Calculated properties

| formula | system | theory | remark | result |
|---|---|---|---|---|
| H interstitial defect in the vicinity of the orthorhombic HfO<sub>2</sub>(100)/a-SiO<sub>2</sub> interface | 4.0 Å into the orthorhombic HfO2 from interface 2, bonded to 1 O at charge +1, bonded to 3 Hf at charge -1, Fermi level at the VBM of orthorhombic HfO2, against H2 molecules | r2SCAN | one site in one model; not checked against measurements | formation energy, charge state +1 -1.89 eV; formation energy, charge state -1 4.44 eV |
| reaction CoCp2(g) + 20/3 O3(g) → Co(s) + 10 CO2(g) + 5 H2(g) | - | ωB97M(2) with measured sublimation enthalpies | the same calculation in ωB97M-V missed its lab check | heat of reaction at 298 K (ΔH) -54.28 eV |
| first intermediate of Si-N bond cleavage by HF<sub>2</sub>⁻ in the silicon nitride cluster model Si(OH)<sub>3</sub>-NHSiH<sub>3</sub> in aqueous solution | 2 further explicit waters, etchant at 1 mol/L, associative path; at this point: adduct | ωB97M-V/SMD//B3LYP-D4 | - | Wiberg bond index of the Si–N bond to the leaving group 0.74; central Si atomic charge (IAO) 1.86 e; IAO charge q(N) of the leaving atom -1.19 e; Wiberg bond order (WBO) of the new silicon–fluorine bond 0.44 |
| Zr at the (10-13)[1-210] symmetric tilt grain boundary in hcp Ru | substituting for Ru 2.3 Å from the boundary plane, one solute atom per 0.67 nm² | r2SCAN | this method missed its lab check | segregation energy ΔE<sub>seg</sub> from a bulk Ru substitutional site (negative if bound) -0.23 eV |
| zirconium-doped, cation-deficient AlN, hexagonal BN-like polymorph with planarity enforced, 6.25% dopant and 2.08% compensating vacancies on cation sites | film constrained in plane to the (0001) net of the wurtzite phase, equibiaxial strain +3%, alloy modeled by one Al<sub>44</sub>Zr<sub>3</sub>N<sub>48</sub> SQS | LDA | not checked against measurements | lattice constant a 3.228 angstrom; unit-cell parameter c 4.246 angstrom |
| a-InZnO (In:Zn = 2:1) | O atom (bonded to 4 In; 2.60 Å from the defect) at an O vacancy (charge 0; the missing O was bonded to 3 In; nearest metals In at 1.6 Å, In at 2.0 Å, In at 2.4 Å, Zn at 3.1 Å and In at 3.5 Å) | r2SCAN | such values missed their lab check; a learned potential made the glass | ¹⁷O QCC (C_Q) -1.78 MHz; EFG asymmetry parameter η 0.46 |
| adsorbed SiHCl<sub>3</sub> on a NiSi(111) surface terminated by nickel and silicon and already carrying 1.9 acetylacetonate ligands per square nanometer | 1.54 nm² cell, acac: acetylacetonate | r2SCAN+rVV10//rev-vdW-DF2 | the same calculation in rev-vdW-DF2 missed its lab check on clean surfaces | chemisorption or physisorption energy (negative if bound) -0.51 eV |
| hydrogen-passivated Si<sub>0.5</sub>Ge<sub>0.5</sub>(100)-2×1 surface with a single H bonded to every dimer atom | etch step (*Si)Ge(OH)3 + H2O(g) + H2O(g) → *SiH + Ge(OH)4(g) + H2O(g) (H2O breaking the last Ge-Si back bond, with a second H2O as the proton's relay; once the site has reacted with 2 H2O), four-coordinate Ge site, Ge-O = 1.78/1.79/1.80 Å and Ge-Si = 2.40 Å in the initial state, 2.40 Å bond dissociates, 1.22 nm² periodic cell | transition-state theory on RPBE//r2SCAN+rVV10 | r2SCAN+rVV10 missed its lab check on barriers; one random arrangement of the alloy; the relay never takes the proton | log10 k (k in s⁻¹, reaction from the adsorbed state, 25 °C) -23.0; log10 k (k in s⁻¹, reaction from the adsorbed state, 250 °C) -7.9; log10 k (k in s⁻¹, reaction from the adsorbed state, 600 °C) 0.1 |
| GaN | Fe incorporated on the Ga sublattice next to interstitial F, spin-polarized, total moment 3 μB at charge state +1 and 4 μB at charge state 0, not the lowest-energy structure but a metastable one at charge state +1 | DD-r2SCAN | the same atoms are lower as another defect; the pair isn't bound at some charges; from an extrapolated curve; such barriers missed their lab check, and real ones can be far lower | classical barrier for hole capture at charge state 0 (configuration-coordinate diagram) 0.02 eV; Marcus hole-capture barrier, q = 0 0.04 eV |
| interstitial Ni in organosilicate glass (SiCOH), CH3/Si = 1/3 | E<sub>F</sub> = E<sub>g</sub>/2 above the VBM | HSE06 on r2SCAN geometries | not checked against measurements; the glass is a bond-switching model; a higher charge may be more stable | preferred charge state 1 e |
| gas-phase formation of SiHBr<sub>3</sub> and SiHBrCl<sub>2</sub> from SiBr<sub>4</sub> and SiH<sub>2</sub>Cl<sub>2</sub> via ligand exchange | - | CCSD(T)//ωB97X-D3(BJ) | not checked against measurements | ΔH<sub>rxn</sub> at 298 K -7.7 kJ/mol |
| Pt cluster of 4 atoms on β-Si<sub>3</sub>N<sub>4</sub>(10-10) carrying 4.5 NH<sub>2</sub>/nm² and 4.5 NH/nm² | best structure from the search, no reaction with the substrate | PBEsol | the same calculation in r2SCAN+rVV10 missed its lab check; an atom lies within the surface; may include a change of the surface itself; rests on an intact structure that is metastable against reacting with the surface | detachment energy of one atom to an isolated adatom 1.40 eV |
| Re_6 on single-layer WS<sub>2</sub> | without surface reaction | HSE06+D3(BJ)//r2SCAN+rVV10 | the same calculation in r2SCAN+rVV10 missed its lab check; the program warned about an electronic state | E(heaped or upright) − E(flat-lying) -2.35 eV |
| single NO molecule on a suspended h-BN monolayer with a two-ring decavacancy whose 8 edge atoms are each saturated by a single H | the relaxed defect's faces differ, one named the top side | transition-state theory on r2SCAN+rVV10 | not checked against measurements; rough, by a factor of ten or more; no tunnelling | log10 of the permeation rate per pore in s⁻¹ from the gas at 1 bar and 25 °C 4.4; log10 of the pre-exponential factor in s⁻¹ for permeation per pore from the gas at 1 bar and 25 °C 5.4; log10 of the permeation rate per pore in s⁻¹ from the gas at 1 bar and 400 °C 5.5; log10 of the pre-exponential factor in s⁻¹ for permeation per pore from the gas at 1 bar and 400 °C 5.9 |
| monoclinic Ga<sub>2</sub>O<sub>3</sub> | Ca incorporated on the Ga sublattice next to a Ga vacancy, first Ga site 4-coordinate by O, mean 1.84 Å, second Ga site 6-coordinate by O, mean 2.00 Å, spin-only moments 0 μB (charge -2) and 1 μB (charge -3), charge -2 in a higher-lying local minimum | DD-r2SCAN | one charge is never the lowest (negative U); may be a broken-symmetry spin state; the pair isn't bound at some charges; an unsure charge correction; such values missed their lab check | vertical transition energy for radiative electron capture, initial charge state -2 1.61 eV; vertical optical transition energy for electron ionization at q = -3 4.42 eV |
| GaF3(01-12) at its fivefold site | ligand transfer F* + NbCl5 → Cl* + NbFCl4, which hands Cl to a top Ga atom (originally bonded to 5 F), 2.01 nm² cell | r2SCAN+rVV10 | this method missed its lab check on barriers; a lower path may exist; no saddle was found; the ligand ends on another atom | energy barrier from the adsorbed state 1.35 eV |